LAK run on AuCuAl2O4 [P-6m2] finished: V/N = 10.9 Å^3/atom
PBEsol run on Hf4IrAu [P4/mmm] finished: V/N = 19.1 Å^3/atom
r2SCAN run on Na₂YBiSe₄ [#10] finished: V/N = 26.3 Å^3/atom
OFR2 run on BaMgGa₃ [#22] finished: V/N = 22.8 Å^3/atom
optPBE-vdW run on In4BP4Sb [R3m], at 3 GPa finished: V/N = 24.4 Å^3/atom
SOGGA run on KRbLaYTe₄ [#10], +0.8% biaxial strain in the (001) plane finished: V/N = 37.0 Å^3/atom
MACE-MPA-0 (machine-learned potential) run on HfZr₅Ga₃O₃ [#8] (remark: doubtful: it relaxed to a cell whose proportions differ from the given one's by over 8%) finished: V/N = 16.3 Å^3/atom
r2SCAN run on InAu₂AsS₄ [#1], at 6 GPa finished: V/N = 20.1 Å^3/atom